| formula | system | functional | remark | isotropic component of the ⁶⁹Ga hyperfine coupling tensor [MHz] | smallest-magnitude principal value of the ⁶⁹Ga hyperfine tensor [MHz] | principal ⁶⁹Ga hyperfine coupling constant of intermediate magnitude [MHz] | principal value of A(⁶⁹Ga) with the largest magnitude [MHz] |
|---|---|---|---|---|---|---|---|
| amorphous gallium zinc oxide with an atomic Ga:Zn ratio of 5:1 | Ga atom (neighbours O at 1.88, 1.91, 1.96 and 2.04 Å; H at 1.71 Å; nearest metal Ga at 2.89 Å; 1.71 Å from the defect) at an O vacancy holding one H (charge 0; as H on metal; the missing O was bonded to 3 Ga; nearest metals Ga at 1.7 Å, Ga at 1.9 Å, Ga at 2.1 Å, Ga at 3.4 Å and Ga at 3.5 Å) | r2SCAN | not checked against measurements; a learned potential made the glass; it may ionize in a larger cell; this method's Ga and In couplings were 30 to 70% too small in two measured radicals; the isotropic part lacks core polarization; this form is never the stable one in HSE06 | 744 | 711 | 714 | 808 |
| a-InGaZnO4 at a low density of 5.53 g/cm³ | Ga atom (neighbours O at 1.80, 1.82 and 1.85 Å; nearest metal In at 2.99 Å; 2.03 Å from the defect) at an O vacancy (charge +1; the missing O was bonded to 3 In and 1 Ga; nearest metals In at 1.7 Å, Ga at 2.0 Å, In at 2.5 Å, In at 2.5 Å and Zn at 3.3 Å) | LAK on r²SCAN geometries | not checked against measurements; a learned potential made the glass; the isotropic part lacks core polarization; this form is never the stable one in HSE06 | 667 | 616 | 621 | 764 |
| amorphous Ga2O3 | Ga atom (neighbours O at 1.93, 1.94, 1.98, 2.03 and 2.12 Å; nearest metal Ga at 2.99 Å; 4.5 Å from the defect) at an O vacancy (charge +1; the missing O was bonded to 3 Ga; nearest metals Ga at 1.7 Å, Ga at 1.9 Å, Ga at 2.1 Å, Ga at 3.0 Å and Ga at 3.5 Å) | r2SCAN | not checked against measurements; a learned potential made the glass; this method's Ga and In couplings were 30 to 70% too small in two measured radicals; the isotropic part lacks core polarization; this form is never the stable one in HSE06 | 95.0 | 91.0 | 91.0 | 103 |